Simulation summary

According to DFT (r2SCAN), WCo4Pt [F-43m] has a ρ of 13.96 g/cm³, a mean nearest-neighbour distance of 2.476 Å, a cell parameter a of 6.637 Å and a W–neighbour distance averaged over the 16 closest atoms of 2.782 Å.

According to DFT (r2SCAN), tetragonal Th₂CuAgP₂O₂ [No. 115] has a ρ of 9.115 g/cm³, a mean nearest-neighbour distance of 2.466 Å, a cell parameter a of 3.935 Å, a unit-cell parameter c of 8.583 Å and a P–neighbour distance averaged over the 4 closest atoms of 2.535 Å.

At the DFT-PBEsol level, tetragonal Os₂MnCoSn₈ [No. 90] (superlattice period 2 + 2) shows a ρ of 10.54 g/cm³, a mean nearest-neighbour distance of 2.734 Å, a cell parameter a of 6.471 Å, a unit-cell parameter c of 10.87 Å, a Co–neighbour distance averaged over the 10 closest atoms of 2.757 Å and a Mn–neighbour distance averaged over the 10 closest atoms of 2.784 Å.

At the DFT (r2SCAN) level, hexagonal Fe₆RuIr [No. 187] (superlattice period 1 + 1) shows a ρ of 11.92 g/cm³, a mean nearest-neighbour distance of 2.437 Å, a cell parameter a of 5.047 Å, a unit-cell parameter c of 3.967 Å, an Ir–neighbour distance averaged over the 12 closest atoms of 2.513 Å and a Ru–neighbour distance averaged over the 12 closest atoms of 2.510 Å.

According to hybrid DFT (HSE06), triclinic InAl₂GaAs₂Sb₂ [No. 1] has a ρ of 4.831 g/cm³, a mean nearest-neighbour distance of 2.540 Å, a cell parameter a of 6.015 Å, a b of 6.020 Å, a unit-cell parameter c of 7.335 Å and an As–neighbour distance averaged over the 4 closest atoms of 2.522 Å.

At the DFT (r2SCAN) level, monoclinic In₂NbVO₈ [No. 12] (superlattice period 2 + 2) shows a ρ of 4.896 g/cm³, a mean nearest-neighbour distance of 1.833 Å, a cell parameter a of 8.652 Å, a b of 5.897 Å, a unit-cell parameter c of 13.33 Å and a β angle of the conventional unit cell of 90.02 degrees.

At the DFT-PBEsol level, NbAlCo4 [Pmma] (2 + 2 superlattice) shows a ρ of 8.274 g/cm³, a mean nearest-neighbour distance of 2.440 Å, a cell parameter a of 4.667 Å, a b of 4.618 Å, a unit-cell parameter c of 6.622 Å and an Al–neighbour distance averaged over the 16 closest atoms of 2.754 Å.

At the DFT (r2SCAN) level, cubic perovskite BaNbO₃ [No. 221] shows a ρ of 6.706 g/cm³, a mean nearest-neighbour distance of 2.220 Å, a cell parameter a of 4.100 Å and a Nb–neighbour distance averaged over the 6 closest atoms of 2.050 Å. Experimentally, BaNbO3 (Pm-3m) has a = 4.093 Å (perovskite, second of two samples, powder diffraction).

According to DFT (r2SCAN), orthorhombic LuHfMnNi₂ [No. 47] (superlattice period 1 + 1) has a ρ of 10.52 g/cm³, a mean nearest-neighbour distance of 2.537 Å, a cell parameter a of 4.094 Å, a b of 5.276 Å, a unit-cell parameter c of 7.683 Å and a Hf–neighbour distance averaged over the 15 closest atoms of 3.043 Å.

According to DFT (r2SCAN), tetragonal Sc₂Ti₂GaGe [No. 99] (superlattice period 1 + 1) has a ρ of 4.801 g/cm³, a mean nearest-neighbour distance of 2.782 Å, a cell parameter a of 3.917 Å, a unit-cell parameter c of 7.393 Å, a Ge–neighbour distance averaged over the 9 closest atoms of 2.807 Å and a Ga–neighbour distance averaged over the 9 closest atoms of 2.811 Å.

According to hybrid DFT (HSE06), Ba2Sr2AgAuO4F2 [C2/m] (4 + 4 superlattice) has a ρ of 5.601 g/cm³, a mean nearest-neighbour distance of 2.265 Å, a cell parameter a of 17.90 Å, a b of 4.045 Å, a unit-cell parameter c of 14.14 Å and a β angle of the conventional unit cell of 97.14 degrees.

According to DFT-PBEsol, tetragonal BaSrMg₂Co₂Ga₄ [No. 123] (superlattice period 1 + 1) has a ρ of 5.390 g/cm³, a mean nearest-neighbour distance of 2.525 Å, a cell parameter a of 4.628 Å, a unit-cell parameter c of 9.643 Å, a Ba–neighbour distance averaged over the 12 closest atoms of 3.333 Å and a Sr–neighbour distance averaged over the 12 closest atoms of 3.304 Å.

According to DFT (r2SCAN), orthorhombic Nb₂Ti₂MoWCo₂ [No. 28] (superlattice period 2 + 2) has a ρ of 9.399 g/cm³, a mean nearest-neighbour distance of 2.668 Å, a cell parameter a of 4.436 Å, a b of 8.844 Å, a unit-cell parameter c of 6.117 Å and a Mo–neighbour distance averaged over the 14 closest atoms of 2.881 Å.

At the DFT (r2SCAN) level, tetragonal Mg₄Ru₂CuAg [No. 123] (superlattice period 1 + 1) shows a ρ of 6.318 g/cm³, a mean nearest-neighbour distance of 2.714 Å, a cell parameter a of 4.247 Å, a unit-cell parameter c of 6.859 Å, a Cu–neighbour distance averaged over the 12 closest atoms of 2.800 Å and an Ag–neighbour distance averaged over the 12 closest atoms of 2.842 Å.

At the DFT (r2SCAN) level, tetragonal LaAg₂AlIn [No. 107] (superlattice period 1 + 1) shows a ρ of 7.169 g/cm³, a mean nearest-neighbour distance of 2.779 Å, a cell parameter a of 4.624 Å, a unit-cell parameter c of 10.76 Å, an Al–neighbour distance averaged over the 5 closest atoms of 2.609 Å and an In–neighbour distance averaged over the 5 closest atoms of 2.753 Å.

According to r²SCAN+rVV10, rhombohedral AlGaB₂N₃Sb [No. 160] (superlattice period 1 + 1) has a ρ of 5.072 g/cm³, a mean nearest-neighbour distance of 1.778 Å, a cell parameter a of 2.864 Å, a unit-cell parameter c of 38.99 Å, an avg. NN distance (Ga) of 1.854 Å and an avg. NN distance (Al) of 1.912 Å.